Calculated properties

| Formula | System | Theory | Remark | +2 → +1 charge transition level above the valence band top, atoms fixed in the relaxed structure of charge state +2 [eV] | Vertical transition level (+2 → +1), depth below the conduction band minimum [eV] | +1 → +2 charge transition level above the valence band top, atoms fixed in the relaxed structure of charge state +1 [eV] | Vertical transition level (+1 → +2), depth below the conduction band minimum [eV] |
|---|---|---|---|---|---|---|---|
| amorphous Si2N2O | interstitial Ag, mean over sites | HSE | this method missed its lab check in oxides; a learned potential made the glass; only 1 of 6 sites gave a value | 0.41 | 3.83 | -1.54 | 5.78 |